We ran DD-PBE0 on HSE06 geometries on a Mg_In-Zn_In pair in bixbyite In2O3 in Ia-3 (charge -1, spin 1/2, on the In site with 6 O at a mean 2.18 Å and the In site with 6 O at a mean 2.19 Å, about C1 symmetry, nucleus: In with 6 O at 2.13 to 2.25 Å, 4.8 Å from the atom with the most spin) (remark: this charge is never the stable one; the sign means little, as η is near 1) and found that its quadrupole coupling eQVzz/h of ¹¹⁵In is 103 MHz.